Simulation summary

- ordered Hg0.25Zn0.75Te (space group Pmn21): a photovoltaic cell's simulation (drift-diffusion, with HSE06's gap and AMSET on r²SCAN's bands) photovoltaic efficiency η under lamplight 16.7 %, FF (lamp illumination) 70 %, Jsc/Pin under the lamp 466 mA/W, Voc (lamp illumination) 0.51 V
- Sc2TiO5 (space group Cmc21): r2SCAN calculated derivative of the energy gap with respect to ln V -2.06 eV, pressure derivative of the band gap 12.0 meV per GPa, calculated direct-gap volume deformation potential aV -2.05 eV
- La5Si3 (space group P63/mcm): r2SCAN net magnetic moment μ 0.31 Bohr magnetons per atom
- ordered Mg0.25Zn0.75Se (space group I-42m): HSEsol net magnetic moment μ 0.00 Bohr magnetons per atom
- O6SnTi2 (space group P-31m): r2SCAN volume per atom 10.8 Å³ per atom
- cadmium silicon phosphide (space group I-42d), (110) facet: r²SCAN+rVV10 surface energy per unit area 0.95 J/m^2
- MnFeGa (space group Pnma): r2SCAN G-modulus 70 GPa, Young modulus 178 GPa
- BaBeO4Si (space group Cm): r2SCAN volume per atom 13.7 Å³ per atom